{"formula": "MnRu4Sn3", "sg": "No. 139", "xc": "MACE-MPA-0 (machine-learned potential)", "Debye temperature from elastic wave velocities [K]": 365.7}
{"formula": "ReCu2Zn", "sg": "No. 123", "xc": "DFT (PBEsol)", "B0 [GPa]": 197}